θ-NTa, (20-21) facet
functional: DFT-r2SCAN
surface energy: 3.2 J/m²

Ca2CrO12Re2 [Pba2], (110) facet, NSP calculation
functional: DFT-r2SCAN
ionization potential: 7.3 eV

N4OTi4 [I4/m]
functional: DFT-r2SCAN
bulk modulus: 251 GPa

Al2MgP4Si [Pmc2_1]
functional: r²SCAN+rVV10
volume: 21 Å³ per atom

AlBr4Cl5Hg4Tl2 [P1]
functional: HSEsol
formation energy: -0.9 eV per atom

MgGeTeO6 [P312]
functional: DFT-r2SCAN
bulk modulus: 204 GPa

AlB2-type LuB2 [P6/mmm]
functional: DFT-r2SCAN
formation energy: -0.8 eV per atom

Al2AsLiS2 [I-4m2]
functional: DFT-r2SCAN
shear modulus: 30 GPa
Young's modulus: 77 GPa